Q: What does RPBE give for a lone Fe adatom at a step of Pt(100) whose edge runs along a close-packed row?
A: The energy at the lower step edge relative to the terrace is -0.143 eV.

Task: estimate the r²SCAN with semicore states result for a Zn atom (bonded to 5 O at 1.97 to 2.17 Å) in amorphous Ga-Zn oxide (Ga:Zn = 1:2) (defect-free, quenched sample 3) (remark: such values missed their lab check; a learned potential made the glass).
Answer: zinc-67 quadrupolar coupling C_Q 30.1 MHz